Crystal  Symmetry  Method  Remark  Result
beta-Li2SO4  -  r²SCAN+rVV10  -  phonon thermal conductivity κph in the direction where it is highest, from the Boltzmann equation with r2SCAN at 300 K 3.45 W m⁻¹ K⁻¹
CuAu-ordered AlInAs2  -  r²SCAN with independent particles and HSE06's gap, where absorption reaches 1 per μm  -  optical absorption edge taken at α = 1 μm⁻¹ 1.79 eV
PrGeO  R-3m, #166  DFT (r2SCAN)  4f moments left out  magnetic moment per atom 0.0 μB/atom
Ti3GeO8  Cmmm  DD-RSH-CAM with spin-orbit coupling  -  theoretical energy band gap 3.9 eV
KCuTe  P63/mmc  DFT (r2SCAN)  -  heat of formation -0.7 eV per atom
CrB-type HfAl  Cmcm  Eliashberg theory (on r²SCAN's linear response, with PBEsol's spin-orbit correction)  -  λep⟨(ħω)²⟩ in r²SCAN, including any correction for spin–orbit coupling 150 meV²; ω_log 13.7 meV
GaFeMn14  Cmmm, #65  r²SCAN+DMFT at 600 K with a fixed double counting  -  relative resistivity variation (assumed scattering rate 1/τ → 0.1/τ) 3 %; paramagnetic-state power factor at 600 K from dynamical mean-field theory 0.1 μW/(cm K²); paramagnetic DMFT electronic thermal conductivity at 600 K 10.7 W m⁻¹ K⁻¹
Lu2Se2S  Immm, #71  strained cells' stresses (r²SCAN+rVV10)  -  longitudinal modulus CL as entered in AMSET 101 GPa